## the gas-phase protolysis MoCl5 + HCOOH → Mo(HCOO)Cl4 + HCl
collision-limit rate theory on ωB97M-V//ωB97X-D3(BJ) (ωB97X-V for some structures) results
remark: this method missed its lab check on rates; no saddle was found, and the real rate may be far lower
upper limit to log₁₀ k at 100 °C (high-pressure limit, k in cm³ molecule⁻¹ s⁻¹): -9.5
upper limit to log₁₀ k at 200 °C (high-pressure limit, k in cm³ molecule⁻¹ s⁻¹): -9.6
upper limit to log₁₀ k at 300 °C (high-pressure limit, k in cm³ molecule⁻¹ s⁻¹): -9.7
upper limit to log₁₀ k at 400 °C (high-pressure limit, k in cm³ molecule⁻¹ s⁻¹): -9.7

## amorphous Si₃N₄ slab bearing 4.3 NH₂ and 4.3 NH per square nanometer of surface, band of the symmetric N-H stretch of weakly hydrogen-bonded NH2 bonded to Si (one mode per cell), 1.2 nm² per periodic cell
rev-vdW-DF2 results
remark: such values missed their lab check in r2SCAN+rVV10; one small patch, and a learned potential made the glass
harmonic vibrational frequency: 3334 cm⁻¹

## non-crystalline In–Ga–Zn oxide with [In]:[Ga]:[Zn] = 3:1:1, O atom (bonded to 4 In; 2.90 Å from the defect) at interstitial H (charge +1; as a hydroxyl; nearest metals In at 2.5 Å, Ga at 2.6 Å, In at 2.7 Å, In at 2.7 Å and In at 2.8 Å)
r2SCAN results
remark: not checked against measurements; a learned potential made the glass; without the cell's charged background, about 0.2 eV higher per unit of positive charge; with the core hole its sign may differ
O 1s XPS binding energy shift (initial-state approximation) referenced to the mean of all O sites in the defect-free film: -0.41 eV
O 1s binding energy shift in the initial-state approximation, relative to the same atom without the defect: 0.08 eV

## slab model of the orthorhombic Pca21 ZrO₂ (011) surface (free-standing, 8 cation layers), 1 by 2 cell, polar axis c, positive face takes up 3 OH⁻ and negative face an equal number of H⁺ per 76 Å² cell
LDA on r2SCAN+rVV10 geometries results
remark: not checked against measurements; includes the effect of the field from its faces' net charge; it may have no barrier to the lower form; only metastable
surface excess energy per unit area relative to the parent crystal and gaseous H₂O at 0 K, averaged over both sides: 0.967 J m⁻²
formation energy relative to monoclinic P21/c bulk and gas-phase H₂O at 0 K: 325.4 meV per cation

## pristine InP(110), O atom (bonded to H and C, and to In of the surface) of intact adsorbed EtOH, coverage 0.68 × 10¹⁴ cm⁻²
r2SCAN on r2SCAN+rVV10 geometries results
ground-state Bader charge of O: -1.22 e
Bader charge on O in the core-hole state, including the charge of the hole: -0.77 e
Bader electron gain ΔN of the adsorbate in response to core ionization (overestimates the transferred charge): 0.25

## amorphous HfO2 with 6.7 OH per nm², C atom (bonded to H and 2 C; one of 3 alike) of intact adsorbed pyridine, coverage 0.84 per nm²
r2SCAN ΔSCF on r2SCAN+rVV10 geometries results
remark: not checked against measurements; one small patch, and a learned potential made the glass
core-level C 1s binding-energy shift (relative to C bonded to H and 2 C in gaseous pyridine, 1.39 and 1.39 Å from its heavy neighbours): -0.73 eV
initial-state part of the C 1s shift (relative to C bonded to H and 2 C in gaseous pyridine, 1.39 and 1.39 Å from its heavy neighbours): 0.50 eV
final-state (screening) part of the C 1s shift (relative to C bonded to H and 2 C in gaseous pyridine, 1.39 and 1.39 Å from its heavy neighbours): -1.23 eV

## monoclinic InGaZnO₄ (P2/m), Li_Zn-Si_Ga complex, Ga and Zn ordered in rows, charge +1, spin 1/2, about C1 symmetry, nucleus: In with 6 O at 2.15 to 2.25 Å, 3.11 Å from the atom with the most spin
PBEsol on HSE06 geometries results
remark: the isotropic part lacks core polarization
¹¹⁵In isotropic hyperfine constant: -16.1 MHz
anisotropic ¹¹⁵In hyperfine interaction constant b (A∥ = a + 2b): 0.01 MHz

## amorphous In-Ga-Zn oxide (In:Ga:Zn = 1:4:1), metal with the most spin at an O vacancy holding one H (charge 0; with one electron trapped on metals)
HSE06 on r2SCAN geometries results
remark: not checked against measurements; a learned potential made the glass; this method's Ga and In couplings were 30 to 70% too small in two measured radicals; the isotropic part lacks core polarization; such forms are almost never the stable ones; most sites may ionize in a larger cell
isotropic ⁶⁹Ga hyperfine coupling (mean over 7 sites where that is Ga): 2473 MHz
isotropic ⁶⁹Ga hyperfine coupling (lowest of 7 sites where that is Ga): 1143 MHz
isotropic ⁶⁹Ga hyperfine coupling (highest of 7 sites where that is Ga): 3952 MHz
scatter (1σ) of the isotropic ⁶⁹Ga hyperfine coupling (over 7 sites where that is Ga): 872 MHz
isotropic ⁶⁹Ga hyperfine coupling (mean over the 3 sites where it's bonded to 3 O): 1789 MHz
isotropic ⁶⁹Ga hyperfine coupling (mean over the 3 sites where it's bonded to 4 O): 3107 MHz

## NiAs-type IrSn, (101̄1) surface orientation, in-plane transport direction orthogonal to [1̄21̄0], no grain boundaries, purely diffuse surface scattering
r2SCAN + a Boltzmann size-effect model results
remark: not checked against measurements; its bulk resistivity comes from a calculation that missed its lab check
square-wire resistivity at 295 K and 5 nm linewidth: 45.5 μΩ cm
square-wire resistivity at 295 K and 10 nm linewidth: 29.6 μΩ cm
square-wire resistivity at 295 K and 20 nm linewidth: 21.4 μΩ cm

## surface reaction MoO₂(C₂H₅)Cl_ads → MoO₂Cl_ads + C₂H₅_ads over Mo(110)
harmonic transition-state theory on rev-vdW-DF2 results
remark: this method missed its lab check on barriers; the barrier may be too low, as DFT didn't follow the whole path; an earlier saddle may be higher
log10(kf/s⁻¹) at 200 °C: 8.8
log10(kf/s⁻¹) at 300 °C: 9.5
log10(kf/s⁻¹) at 400 °C: 10.0
log10 kb (s⁻¹ per site, unit coverages) at 300 °C: 6.5

## amorphous In₂O₃, O atom (neighbours In at 2.10 Å (which has 5 O), In at 2.15 Å (6 O), In at 2.26 Å (6 O)), pristine, quenched model 2, 1 eV broadening, energies calibrated against the measured ZnO peak
LAK with a full core hole on r2SCAN geometries results
remark: not checked against measurements; a learned potential made the glass
σ_peak (O K-edge absorption, 1st of 3 peaks): 0.88 Mb
O K-edge XANES peak height (absolute cross section, 2nd of 3 peaks): 0.74 Mb
O K-edge NEXAFS cross section at the 3rd of 3 maxima: 0.33 Mb

## lone Ir atom on unsupported monolayer 1H-MoS₂ with one S vacancy on the upper face, under 4% in-plane biaxial tension
RPBE on r2SCAN+rVV10 geometries results
remark: the same calculation in r2SCAN+rVV10 missed its lab check
binding strength at the deepest site, measured from the isolated atom (positive if bound): 4.94 eV
energy at the penetration transition state, referenced to the free atom: -2.33 eV
energy change from an adatom on the pristine sheet to the most stable site: -2.23 eV
transition-state energy for passing through the sheet, relative to an adatom on the pristine sheet: 0.38 eV

## Cu single atom + V_S(top) in free-standing 1H-WS₂ monolayer, in its adsorbed configuration, reached from the upper face
r2SCAN+rVV10 results
net Bader charge of Cu: 0.08 e
site-projected moment of Cu (Hirshfeld scheme): 0.13 μB
total spin moment M_tot: 1 μB
shortest Cu-W distance: 2.58 Å

## one Ir atom on free-standing graphene with a six-atom hole (one ring) whose 6 rim atoms each carry one F
r2SCAN+rVV10 results
remark: this method missed its lab check; the highest hop lies on one face, not in the crossing
energy at the penetration transition state, referenced to the free atom: -0.33 eV
energy of the penetration transition state referenced to bulk Ir: 7.25 eV
transition-state energy for passing through the sheet, relative to an adatom on the pristine sheet: 0.86 eV

## dehydrated surface of amorphous SiO₂ bearing strained, exposed Si centers and 1.4 free OH groups per square nanometer, reaction AsH3 → AsH2* + H* (opening one of the surface's Si-O bonds), at a gas pressure of 10 Pa, in a 1.45 nm² simulation cell
transition-state theory on HSE06-D3(BJ)//r2SCAN+rVV10 results
remark: r2SCAN+rVV10 missed its lab check on sticking probabilities; one patch of a glass that a learned potential made; the slab has a lower form; with estimated vibrations
log10 of the rate constant from the adsorbed state in s⁻¹ at 250 °C: -0.9

## aqueous reaction in which the HO₂⁻ anion oxidizes the germanium–silicon bond of the SiGe model cluster GeH₂(SiH₃)-SiH₃, extra explicit H2O: 2, etchant: 1 mol/L, reaction type: multistep oxidation
ωB97M-V/C-PCM//B3LYP-D4 results
remark: this method missed its lab check
ΔGRC relative to isolated reactants (T = 25 °C): 39.6 kJ/mol
Gibbs energy change on forming the intermediate (bond not yet broken) from the isolated reactants at 25 °C: 2.8 kJ/mol
Gibbs energy of the second transition state relative to the separated reactants (Ge-O forms, Ge-Si breaks and O-O breaks, 25 °C): 35.5 kJ/mol
Gibbs free energy change from the separated reactants to the product complex at 25 °C: -413.3 kJ/mol

## clean Ru(0001), reaction RuO4 → RuO3* + O* at a full inhibitor layer of C6H6 (bound by C6H6 → C6H6*; 2.5 per nm²), at a gas pressure of 10 Pa, in a 1.57 nm² simulation cell
transition-state theory on r2SCAN+rVV10 results
remark: not checked against measurements; an upper limit; includes a rearrangement of the surface; the inhibitors move aside, over an unknown barrier; with estimated vibrations
log10(net TOF / s⁻¹) at 150 °C, without competing reactions: 4.3
log10(net TOF / s⁻¹) at 250 °C, without competing reactions: 4.3
log10(net TOF / s⁻¹) at 350 °C, without competing reactions: 4.2

## neutral He atom interacting with a neutral Be atom in vacuum, b = 0 trajectory on the lowest electronic state found, as a function of relative translational energy
scalar-relativistic Hartree-Fock results
remark: not checked against measurements
distance of closest approach at 1000 eV: 0.0790 Å

## monoclinic Ga₂O₃ (C2/m), monoclinic β-gallia structure with a > c > b and β = 104°, sheared along [010] on (001), all other stresses zero
HSE06 on r2SCAN geometries results
remark: on a coarse k-mesh that may miss the band edges
band gap at the r2SCAN maximum stress: 4.12 eV

## the gas-phase dissociation AlMe2F⁺ → AlMe2 + F⁺
ωB97M-V//ωB97X-D3(BJ) results
remark: not checked against measurements
ΔE_diss(0 K): 14.78 eV

## non-crystalline In–Ga–Zn oxide with [In]:[Ga]:[Zn] = 2:1:3, In atom (with a share of the trapped electrons; neighbours O at 2.20, 2.28 and 2.34 Å; nearest metal Ga at 3.21 Å; 1.92 Å from the defect) at an O vacancy (charge 0; the missing O was bonded to 2 In, 1 Ga and 1 Zn; nearest metals In at 1.9 Å, In at 2.2 Å, Ga at 2.4 Å, Zn at 3.0 Å and Zn at 3.4 Å)
r2SCAN results
remark: a learned potential made the glass; includes a lasting rearrangement of the glass
change in s-orbital occupation in the atomic sphere relative to the same atom in the defect-free structure: 0.26

## a-Al₂O₃ surface terminated by OH (7.2 nm⁻²), with Ru(PhEt)(Et-chd) anchored through Ru to the O of a surface O-H group whose H has moved to the Et-chd ligand, H2 adsorbed, in-plane cell area 1.11 nm²
transition-state theory on HSE06-D3(BJ)//r2SCAN+rVV10 results
remark: not checked against measurements; one patch of a glass that a learned potential made; the slab has a lower form
Ea(molecular desorption, 250 °C) in the Arrhenius rate law: 0.04 eV
log10 of the first-order rate constant for molecular desorption in s⁻¹ at 150 °C: 12.3
log10 of the first-order rate constant for molecular desorption in s⁻¹ at 250 °C: 12.4
log10 of the first-order rate constant for molecular desorption in s⁻¹ at 350 °C: 12.5
log10 of the first-order rate constant for molecular desorption in s⁻¹ at 450 °C: 12.5

## aqueous half-reaction [Ni(H2O)6]³⁺ + e⁻ ⇌ [Ni(H2O)6]²⁺
PBE0-D3(BJ)/SMD//B3LYP-D4 with 12 explicit outer waters results
remark: the method's mean absolute error on like measurements is 0.19 V
E° vs SHE: 2.73 V

## gas-phase dissociative ionization e⁻ + Rh(acac)(C2H4)2 → Rh(C2H4)2 + acac⁺ (rearranged) + 2 e⁻, acac: acetylacetonato
B2GP-PLYP-D3(BJ)//ωB97X-D3(BJ) results
remark: not checked against measurements
minimum energy thermochemically required for the reaction at 0 K: 12.28 eV

## neutral Be atom interacting with a neutral V atom in vacuum, lowest state found, V(r)/(Z_1Z_2e²/4πε_0r)
scalar-relativistic r2SCAN results
remark: not checked against measurements; r2SCAN's free V atom has a configuration that isn't the lowest in CCSD(T)
interatomic screening function at 2 Å separation: -0.00103

## the gas-phase abstraction RhCl3 + SiH3 → RhCl2 + SiH3Cl
transition-state theory with Eckart tunneling on ωB97M-V//ωB97X-D3(BJ) results
remark: not checked against measurements; in ωB97M-V at 300 °C it's limited by collisions, so only an upper bound; a ground state's spin is unsure; needs a change of spin, so may be far slower; overstated, as the saddle lies below the reactants
log_10(k∞/cm³ molecule⁻¹ s⁻¹) at 100 °C on the doublet surface: -9.4
log_10(k∞/cm³ molecule⁻¹ s⁻¹) at 200 °C on the doublet surface: -9.3
log_10(k∞/cm³ molecule⁻¹ s⁻¹) at 300 °C on the doublet surface: -9.3
log_10(k∞/cm³ molecule⁻¹ s⁻¹) at 400 °C on the doublet surface: -9.2

## S_W in free-standing monolayer 2H-WS₂ under 2% biaxial compressive strain
r2SCAN+rVV10 + SOC results
remark: an unsure charge correction; such values missed their lab check
(2-/-) level relative to the valence band maximum: 2.34 eV
(2-/-) level's depth below the conduction band minimum: -0.58 eV
ε(-1/-2) vs. vacuum: -3.32 eV

## Sb adatom on a free-standing 1H-MoSe₂ monolayer with two neighbouring V_Se2 column vacancies, top and bottom Se missing in each
rev-vdW-DF2 on r2SCAN+rVV10 geometries results
remark: the same calculation in r2SCAN+rVV10 missed its lab check
binding strength at the deepest site, measured from the isolated atom (positive if bound): 3.59 eV
energy at the penetration transition state, referenced to the free atom: -2.16 eV
energy change from an adatom on the pristine sheet to the most stable site: -3.24 eV
transition-state energy for passing through the sheet, relative to an adatom on the pristine sheet: -1.81 eV

## CH₄(ads) on Si₀.₅Ge₀.₅(100)-(2×1)-Cl, with two Cl per dimer, one on each atom, undissociated, 0.82 molecules/nm²
r2SCAN+rVV10 results
remark: not checked against measurements; one random arrangement of the alloy
ΔE_ads (negative means binding): -0.11 eV

## 6R-CaSi2 (R-3m)
r2SCAN + SOC results
remark: not checked against measurements
Fermi surface area (both spin channels included): 6.73 Å⁻²
average carrier speed at the Fermi level: 6.51 ×10⁵ m/s
N(EF): 0.149 states/(eV atom)

## gaseous WHF3, name: trifluorohydridotungsten
ωB97M-V without VV10//ωB97X-D3(BJ) results
remark: not checked against measurements
mean static electronic polarizability ⟨α⟩: 5.91 Å³

## gaseous Ta2Cl10 in the saturated vapor over solid Ta2Cl10, molecular solid, space group: C2/m, formula units per primitive cell: 3
PBE0-D4//rev-vdW-DF2 results
remark: the same calculation in rev-vdW-DF2 missed its lab check on differences between like compounds; melting and decomposition are ignored
vapor mole fraction yi at P_sat = 1 Torr: 0.00016